Calculated properties

[r²SCAN] a-InGaZnO4 obtained at a quenching rate of 270 K ps⁻¹, O atom (bonded to 2 In and 2 Zn; 3.74 Å from the defect) at interstitial H (charge -1; as a hydroxyl; nearest metals Ga at 2.5 Å, Zn at 2.6 Å, Zn at 2.7 Å, In at 2.7 Å and Zn at 2.8 Å) (remark: not checked against measurements; a learned potential made the glass; it may ionize in a larger cell; metals trap two of the electrons, and in HSE06 such forms are almost never as stable as charge +1; includes a lasting rearrangement of the glass; without the cell's charged background, about 0.2 eV higher per unit of positive charge; with the core hole its sign may differ): initial-state O 1s binding-energy shift (relative to its element's mean in the defect-free film) = -0.08 eV, initial-state O 1s binding-energy shift (relative to the same atom without the defect) = 0.37 eV
[r²SCAN] m-zirconium oxide, Ba_Zr: unpaired electrons (charge +2) = 0.0, unpaired electrons (charge +1) = 1, unpaired electrons (charge -1) = 1, unpaired electrons (charge -2) = 0.0, local moment on the Ba atom (charge +1, in its PAW sphere) = 0.02 μB
[HSE] 4H-SiC (space group P63mc), interstitial O next to interstitial O, 4H polytype, charge +1, spin 1/2, about Cs symmetry, nucleus: Si with 2 O at 1.58 to 1.70 Å and 2 C at 1.78 Å, 2.61 Å from the atom with the most spin (remark: this charge is never the stable one; the isotropic part lacks core polarization): isotropic ²⁹Si hyperfine coupling a = -18.9 MHz, axial ²⁹Si hyperfine coupling b (A∥ = a + 2b) = -5.23 MHz
[ωB97M-V with measured sublimation enthalpies] conversion of one MoF6(g) with 3 CH3OH(g) to Mo(s), releasing 3 HCHO(g) and 6 HF(g) (remark: this method missed its lab check): reaction enthalpy at 298 K = 2.41 eV
[r2SCAN+rVV10] otherwise H-covered Si(001)-2×1 with rebonded SB steps, reaction PH3(g) → PH2* + H* (dissociative adsorption) at two neighbouring rebonded atoms at a step's foot (bare Ge and bare Ge), 4.73 nm² cell: P-Ge distance at the transition state (a bond that the reaction forms) = 2.33 Å, H-Ge distance at the transition state (a bond that the reaction forms) = 1.95 Å, P-H distance at the transition state (a bond that the reaction breaks) = 1.65 Å, lower bound on the transition state's imaginary frequency = 738 cm-1
[HSE] missing nitrogen atom near the interface of Al0.25Ga0.75N coherently grown on GaN(0001), GaN (000-1) N-face against Al0.25Ga0.75N, interface 2, 6.2 Å into GaN, site bonded to 4 Ga (remark: one site in one model; this method missed its lab check): transition level above valence band of Al0.25Ga0.75N (+1/0) = 3.26 eV, transition level below conduction band of Al0.25Ga0.75N (+1/0) = 0.46 eV, transition level above valence band of GaN (0/-1) = 3.17 eV, transition level below conduction band of GaN (0/-1) = 0.04 eV, transition level above valence band of Al0.25Ga0.75N (0/-1) = 3.33 eV, transition level below conduction band of Al0.25Ga0.75N (0/-1) = 0.39 eV
[RPBE] clean C54-TiSi2(001) with adsorbed F2, coverage 0.64 per nm², reacted: split into 2 × F (on Ti), 1 F-F bond opened (remark: not checked against measurements; the thin slab distorts; the surface is metastable, as it has a lower form): reactive adsorption energy from the gas (negative if exothermic) = -8.84 eV
[transition-state theory on optB88-vdW//r2SCAN+rVV10] TiN (100), bare, reaction WF6 → WF5* + F* at a full inhibitor layer of acetic acid (bound by AcOH → C2H3O2* + ½ H2; 5.6 per nm²), surface cell area 1.78 nm², p = 10 Pa (remark: not checked against measurements; from a constrained structure, not a true saddle; its electronic state is in doubt; other bonds change too; the adsorbed precursor is ionized, so this holds only at about one per cell; the inhibitors move aside, over an unknown barrier; the product can fall back, so it assumes a further step that takes 1 s; with estimated vibrations): log10 of the net rate per site in s⁻¹, ignoring competing reactions (250 °C) = -6.8, log10 of the net rate per site in s⁻¹, ignoring competing reactions (400 °C) = -8.2, log10 of the net rate per site in s⁻¹, ignoring competing reactions (550 °C) = -9.0
[rev-vdW-DF2] CF4 adsorbed on the Cu (111) facet: longest F-C bond length within the adsorbate = 1.34 Å
[DD-PBE0 on HSE06 geometries] Si (silicon), Sb_Si–N_i center, charge state +1, total spin 1/2, point group approx. Cs (remark: sensitive to the k-mesh): net spin on all the N atoms = 0.02 electrons, net spin on all the Sb atoms = 0.04 electrons, net spin on all the Si atoms = 0.94 electrons
[rev-vdW-DF2] breakdown of SiI3CH2CHCH2 already adsorbed on Ni/Si-terminated NiSi(111) into CH2CHCH2* and SiI3*: C-Si distance in the transition state (breaking bond) = 2.56 Å, magnitude of the transition state's imaginary frequency (rigid slab) = 136 cm-1, net Bader charge on the adsorbate in the transition state = -0.93 e, zero-point correction to the forward barrier = -0.07 eV
[RPBE] 3-atom copper nucleus on the clean RuO2(110) surface, lowest-energy isomer identified, without surface reaction (remark: the same calculation in r2SCAN+rVV10 missed its lab check; the slab's magnetism may be an artefact): binding energy per atom against isolated adatoms (positive if bound) = 0.62 eV, energy to detach one atom as an isolated adatom = 0.57 eV, energy per atom relative to the bulk metal = 0.71 eV, binding energy per atom against free atoms (positive if bound) = 2.33 eV
[B3LYP-D4/C-PCM] the third transition state in the aqueous cleavage of the Si-H bond of Si(BH3⁻)(SiH3)(OH)-H (a cluster model of silicon with boron) by OH⁻, 3 further explicit waters, etchant at 1 mol/L, associative path; at this point: H transfer (remark: continuum solvation is poor at so high a charge): Si-H distance (bond to the leaving group) = 3.355 Å, magnitude of the imaginary frequency = 1301 cm-1
[PBEsol on HSE06 geometries] alpha-quartz silicon dioxide (space group P3221, no. 154), F_O–P_Si center, charge -1, spin 1/2, about C1 symmetry, nucleus: Si with 4 O at 1.59 to 1.63 Å, 4.38 Å from the atom with the most spin (remark: this charge is never the stable one): net spin on the atom (in its Voronoi cell) = 0.008 electrons
[r2SCAN-D4//PBE0-D3(BJ)] gas-phase reaction Ti(CH3CH(CH3)O)4 → Ti(CH3CH(CH2)O)(CH3CH(CH3)O)2 + CH3CH(CH3)OH (remark: not checked against measurements): reaction enthalpy at 298 K = 225.9 kJ/mol
[HSE06 on r2SCAN+rVV10 geometries] ZrO2 (Pca2₁) doped with Ti at 18.8% of the cation sublattice, fully relaxed, one Zr26Ti6O64 SQS, uniform switching through the tetragonal P4_2/nmc structure: calculated band gap (at the transition state) = 4.61 eV
[LDA] bismuth-doped ZrO2 in the polar Pca2_1 phase, Bi on 12.5% of cation sites with compensating V_O on 3.12% of O sites, zero external stress, single Zr28Bi4O62 SQS cell, concerted ferroelectric switching by O migration across the cation layers via Pbcm (remark: the same calculation in r2SCAN+rVV10 missed its lab check; real films switch at far lower fields): intrinsic coercive field from the path's steepest slope (forward) = 14.8 MV/cm, intrinsic coercive field from the path's steepest slope (backward) = 12.8 MV/cm
[vdW-DF2] TMI on a clean W(110) surface, coverage 0.88 per nm², reacted: split into InCH3 (on W) and 2 × CH3 (on W), 2 In-C bonds opened: shortest bond from adsorbate In to surface W = 2.79 Å
[r2SCAN+rVV10] vacancy–substitutional complex V_Se–Mo_W in a freestanding 2H-WSe2 sheet: most stable charge with Fermi level in mid gap = 0.00 e
[ωB97M-V//r2SCAN+rVV10] a-Al2O3 with an areal fluorine density of 7.2×10¹⁴ cm⁻², ligand transfer F* + SiCl3(CH3) → Cl* + SiFCl2(CH3), which hands Cl to a top Al atom (originally bonded to 2 O and 2 F), 1.11 nm² surface cell (remark: r2SCAN+rVV10 missed its lab check on barriers; one patch of a glass that a learned potential made; the barrier may be largely the molecule's release from another site; the surface is metastable, as it has a lower form): activation barrier (from the adsorbed state) = 0.72 eV, transition-state energy (relative to the separated reactants) = -0.01 eV, reverse barrier (from the adsorbed products) = 0.78 eV, overall barrier (largest rise from any state to a later one, desorption included) = 0.72 eV
[r2SCAN+rVV10//rev-vdW-DF2] surface decomposition of SiH2Br* to SiH2* + Br* on the Si termination of NbSi2(10-12) (remark: the same calculation in rev-vdW-DF2 missed its lab check; no saddle, as the path falls straight to the products): energy of the proposed path's top above the adsorbed reactant = 0.26 eV
[LDA] RP Sr4Ti3O10, (001) film clamped to the lattice of SrVO3, space group Cmce, the ideal Ruddlesden-Popper cell's axes a ≤ b (remark: not checked against measurements): lattice constant a = 3.776 Å, lattice constant b = 3.776 Å, lattice constant c = 28.215 Å, volume per formula unit = 201.17 Å³, mean bond angle at the anions that join octahedra = 170.4 degrees
[ωB97M-V/SMD//B3LYP-D4] Sn-O bond breaking by F⁻(aq) in SnO2 modeled as a Sn(OH)3-OSn(OH)3 cluster, 1 further explicit water, etchant at 1 mol/L, a path on which the metal first binds the new group (remark: this method missed its lab check; includes the metal's uptake of water; the metal may hold too few waters; with so few waters the separated reactants lie too high, so the etchant seems too reactive; forms with a further bridge, which can be much lower, were left out): Gibbs energy of the reactant complex relative to the separated reactants (25 °C) = -50.4 kJ/mol, Gibbs energy of the first intermediate relative to the separated reactants (with the bond whole and a new group other than water on the metal, 25 °C) = -96.2 kJ/mol, Gibbs energy of the second transition state relative to the separated reactants (H transfer, 25 °C) = -45.8 kJ/mol, Gibbs energy of the second intermediate relative to the separated reactants (with the bond whole and a new group other than water on the metal, 25 °C) = -115.6 kJ/mol, Gibbs energy of the third transition state relative to the separated reactants (Sn-O breaks, 25 °C) = -44.9 kJ/mol, Gibbs energy of the product complex relative to the separated reactants (25 °C) = -48.2 kJ/mol
[ωB97X-D3(BJ)] gaseous TaCl3(OH)⁻, singlet, anion of: trichloro(hydroxo)tantalum: Hirshfeld charge on the Ta atom = 0.18 e, least positive Hirshfeld charge on one Cl atom = -0.34 e, most positive Hirshfeld charge on one Cl atom = -0.29 e, Hirshfeld charge on the hydroxo ligand = -0.23 e